Calculated properties

## MgCoCrS₄ [Imma], substitutional Nb impurity at the Cr site, 1 in every 4 substituted
PBEsol+SOC results
remark: doubtful: the moment doesn't fit the electron count, so bands are partly filled on this k-mesh
net spin moment of the cell: 10.69 μB
largest spin moment on one atom: 2.850 μB
largest orbital moment on one atom, in size: 0.029 μB

## WCoRh₇ [Fmm2]
r2SCAN results
net magnetic moment: 0.2 μB per atom

## A15 Mo₃Pt, substitutional Li impurity at the Pt site, 1 in every 8 substituted
SCAN+rVV10 results
remark: doubtful: it includes the strain energy of another functional's geometry
substitution energy: 1.9 eV

## MnCoS2 [P-4m2], sheet, 2 layers
r²SCAN+D3(BJ) results
density of states within about 0.2 eV of the Fermi level: 0.569 states/eV per atom